Simulation summary

Crystal  Space group  System  Functional  Remark  Result
ZrTaAlC  P6₃mc  -  DFT-PBEsol  -  average DOS within approximately ±0.4 eV of the Fermi level 0.325 states/eV per atom; GH 116.5 GPa; VRH Young's modulus 284.0 GPa; C11 324.5 GPa; C12 86.31 GPa; C13 104.0 GPa
NiRhF₆  R-3  -  DFT-PBEsol  doubtful: the moment doesn't fit the electron count, so bands are partly filled on this k-mesh  average DOS within approximately ±0.4 eV of the Fermi level 0.728 states/eV per atom; spin polarization near EF -39.65 %; maximum site-projected spin moment 1.744 μB
Sn8Ge7Si  P3m1  neutral Sn vacancy (site 4 of 8), 48-atom cell  DFT (LDA)  -  average DOS within approximately ±0.4 eV of the Fermi level 0.203 states/eV per atom
Ti₃Cu  Pm-3n  -  DFT-r2SCAN  -  average DOS within approximately ±0.4 eV of the Fermi level 1.127 states/eV per atom
Mg₂La₃Au₃Sn  Amm2  Zn incorporated on the Mg sublattice (ZnMg), sublattice concentration 1/8  DFT-r2SCAN  -  average DOS within approximately ±0.4 eV of the Fermi level 0.597 states/eV per atom
LaAu₄ZnAl₂  R-3m  neutral Al-on-Au antisite (AlAu) (4-fold site), supercell of 32 atoms  DFT-r2SCAN  -  average DOS within approximately ±0.4 eV of the Fermi level 0.375 states/eV per atom
Ti3Cu2Al  P4/mmm  Pt substituting for Cu, 1 in 8  DFT-HSE06  -  average DOS within approximately ±0.4 eV of the Fermi level 0.756 states/eV per atom
ordered W₀.₇₅Mo₀.₂₅Ge₀.₂₅Si₁.₇₅  Imm2  Zr incorporated on the W sublattice (ZrW) (next to 1 Ge and 9 Si), sublattice concentration 1/9  r2SCAN+SOC  -  average DOS within approximately ±0.4 eV of the Fermi level 0.198 states/eV per atom
Ge₂SiC  R3m  Ga incorporated on the Si sublattice (GaSi) (next to 3 C and 1 Si), 12.5% Ga doping  SCAN  -  average DOS within approximately ±0.4 eV of the Fermi level 0.106 states/eV per atom
IrAu2Zn5  Fmmm  -  SCAN+rVV10  -  average DOS within approximately ±0.4 eV of the Fermi level 0.258 states/eV per atom
Pd₆Ge₂As  P31m  Si incorporated on the Ge sublattice (SiGe), sublattice concentration 1/12  DFT-r2SCAN  -  average DOS within approximately ±0.4 eV of the Fermi level 0.249 states/eV per atom
Zr₂CoSi  Pmc2₁  neutral Si monovacancy (VSi), supercell of 32 atoms  HSEsol  -  average DOS within approximately ±0.4 eV of the Fermi level 0.616 states/eV per atom
V₃Mo₂  R-3m  neutral vanadium-on-Mo antisite, supercell of 35 atoms  MGGAC  -  average DOS within approximately ±0.4 eV of the Fermi level 0.975 states/eV per atom
V6GaRh  Pm-3  -  BLYP  -  average DOS within approximately ±0.4 eV of the Fermi level 1.168 states/eV per atom
Ir₁₂Co₂Ni  I4/m  -  DFT-PBEsol  -  average DOS within approximately ±0.4 eV of the Fermi level 1.129 states/eV per atom; spin polarization near EF -1.85 %; maximum site-projected spin moment 1.155 μB; enthalpy of mixing ΔH_mix from the I4/m end members Ir₄Ni and Ir₄Co -0.180 meV per atom
Sr₄Bi₂Sb  I-42d  neutral Bi monovacancy (VBi), supercell of 28 atoms  r2SCAN+SOC  -  average DOS within approximately ±0.4 eV of the Fermi level 0.328 states/eV per atom